First-principles data

compound & symmetry & case & theory & remark & result \\
\hline
Sn$_3$Te$_4$ & #166 & - & optB86b-vdW & - & cell volume per atom 32 Å³/atom \\
Gd$_3$TcO$_7$ & #38 & - & DFT-r2SCAN & - & formation enthalpy -3.1 eV per atom \\
MnPdSb6 & C2/m & - & r2SCAN+DMFT at 600 K with a fixed double counting, paramagnetic & - & energy gap from paramagnetic DMFT 0.0 eV; largest DMFT instantaneous local moment m$_{inst}$ along the spin quantisation axis 2.92 Bohr magnetons; largest long-lived local moment of the paramagnet along a single axis from dynamical mean-field theory 2.49 Bohr magnetons \\
Mo2Ni3Si & P63/mmc & - & DFT-r2SCAN & - & crystallographic density D$_x$ 9.11 g/cm3; decomposition energy (negative if stable) 7 meV per atom; atomization energy per atom 5.33 eV per atom; D(E$_F$) 0.72 per eV per atom \\
half-Heusler LiMgSb & - & - & DFT-HSE06 & - & calculated min. direct gap 2.51 eV; calculated band gap with SOC 1.44 eV \\
Ti3CuO & Cmcm & (130) surface & DFT-r2SCAN & - & surface energy per unit area 1.9 J/m2 \\
InAsSe & #62 & - & r2SCAN+rVV10 & - & modulus of elasticity in shear 13 GPa; Young's modulus of elasticity 33 GPa \\
beta′-gadolinium molybdate & - & - & r2SCAN+U & the magnetic order is undecided & largest atom-resolved magnetic moment 6.86 Bohr magnetons; magnetic polarization J 0.00 T; energy advantage of parallel spin alignment over the best alternative arrangement 0.0 meV per magnetic atom \\